Calculated properties

SrZnHf2N4 (space group Cmcm, orthorhombic) by r2SCAN+SOC (remark: The undoped crystal's own electrons and holes change the coefficient by 10 μV/K or more up to 10¹⁸ per cm³ at 900 K, and the second set's often at heavier doping and lower temperature too. Those values hang on the gap, and on giving electrons and holes the same relaxation time. r2SCAN usually makes a gap too narrow. HSE06 gives these bands a gap of 1.57 eV) -> undoped Seebeck coefficient (600 K) -388 μV/K, undoped Seebeck coefficient (900 K) -311 μV/K
1T-TiS2 by HSE06+SOC -> undoped Seebeck coefficient (a, 300 K) 437 μV/K, undoped Seebeck coefficient (a, 600 K) 194 μV/K, undoped Seebeck coefficient (a, 900 K) 106 μV/K, undoped Seebeck coefficient (c, 300 K) -551 μV/K, undoped Seebeck coefficient (c, 600 K) 16 μV/K, undoped Seebeck coefficient (c, 900 K) 204 μV/K
MgSb2Se4 (space group C2/m) by HSE06+SOC -> undoped Seebeck coefficient (best conducting, 600 K) -924 μV/K, undoped Seebeck coefficient (best conducting, 900 K) -612 μV/K, undoped Seebeck coefficient (second, 600 K) -96 μV/K, undoped Seebeck coefficient (second, 900 K) -61 μV/K, undoped Seebeck coefficient (third, 600 K) 193 μV/K, undoped Seebeck coefficient (third, 900 K) 135 μV/K
Sr2AuAs (space group Fm-3m) by r2SCAN+SOC (remark: The undoped crystal's own electrons and holes change the coefficient by 10 μV/K or more up to 10¹⁸ per cm³ at 600 K and up to 10¹⁹ at 900 K, and the second set's often at heavier doping and lower temperature too. Those values hang on the gap, and on giving electrons and holes the same relaxation time. r2SCAN usually makes a gap too narrow. HSE06 gives these bands a gap of 0.72 eV) -> undoped Seebeck coefficient (600 K) -112 μV/K, undoped Seebeck coefficient (900 K) -69 μV/K